Calculated properties

## 2H-MoSe2, phosphorus substituting for molybdenum (PMo)
G0W0@r2SCAN + r2SCAN+rVV10 relaxation energies results
remark: a less sure level; not converged with the cell's size; not checked against measurements
transition level above valence band (0/-1): 0.49 eV

## h-BN (space group P63/mmc), interstitial Al
r2SCAN+rVV10 with HSE06 band edges results
remark: a lower state may be missing; an unsure finite-size correction; the host's gap may be too narrow
transition level above valence band (+3/+1): 1.63 eV
transition level below conduction band (+3/+1): 3.88 eV

## α-Al2O3, niobium substituting for aluminum (NbAl), in its lowest form at each charge
DFT-HSE06 results
remark: not checked against measurements
transition level above valence band (+1/0): 4.74 eV
pressure coefficient of the transition level's height above the valence band (+1/0): 8 meV/GPa
pressure coefficient of the transition level's depth below the conduction band (+1/0): 43 meV/GPa

## ZnInGaO4 (space group R3m), Pb on Zn's site
DD-RSH-CAM results
remark: spin-orbit coupling matters here, and is left out; a charge may not be stable; the host's gap may be too wide
transition level above valence band (+2/+1): 3.16 eV
transition level below conduction band (+2/+1): 1.31 eV
transition level above valence band (+1/0): 3.34 eV
transition level below conduction band (+1/0): 1.13 eV

## monoclinic HfO2, niobium–vacancy complex (NbHf–VO), on the O site with 3 Hf neighbours at a mean 2.08 Å, net spin 1 μB at charge +2 and 0 μB at charge +1
DFT-r2SCAN results
remark: this method missed its lab check
transition level above valence band (+2/+1): 2.78 eV
transition level below conduction band (+2/+1): 1.81 eV

## substitutional defect I_S in an unsupported 1T-SnS2 sheet one monolayer thick
DFT-HSE06 results
remark: depends on the cell's size; such values missed their lab check
transition level above valence band (0/-1): 2.54 eV
transition level below conduction band (0/-1): -0.02 eV
transition level relative to the vacuum level (0/-1): -4.90 eV

## YAl3N4 (space group Cm), chromium substituting for aluminum (CrAl), an ordered alloy, on the 2a site with 4 N neighbours at a mean 1.95 Å
DD-RSH-CAM results
remark: less sure for a partly filled d or f shell; this method missed its lab check
transition level above valence band (+1/0): 1.65 eV
transition level below conduction band (+1/0): 2.62 eV
transition level above valence band (0/-1): 2.98 eV
transition level below conduction band (0/-1): 1.29 eV

## baddeleyite (ZrO2), oxygen monovacancy (VO), on the O site with 4 Zr neighbours at a mean 2.21 Å, net spin 1 μB at charge +1 and 0 μB at charge 0, in a metastable form at charge +1
DD-r2SCAN results
transition level above valence band (+1/0): 4.10 eV
transition level below conduction band (+1/0): 1.91 eV